Calculated properties

formula, space group, theory, Im ε_inter at ħω = 3 eV, Im ε_inter at ħω = 5 eV
Hg2UCl5, I4/mmm, r2SCAN+rVV10, 0.29, 1.3
AgBiSe3, Cmcm, r2SCAN+rVV10, 18, 6.7